Formula, Case, Functional, Remark, Unrelaxed removal energy of neutral Cl (all atoms fixed) [eV]
"Si(111), with one H on each top Si atom, then modified (added HCl: 1.7 per nm²)", "recoil ejection of Cl from the surface, kick along the outward normal to the Cl atom, which has 1 Cl-Si bond to the surface and lies 0.26 Å below the highest atom, 1.15 nm² cell at 0 K", r2SCAN+rVV10 on r2SCAN geometries, the same calculation in r2SCAN missed its lab check on differences between elements' cohesive energies, 4.27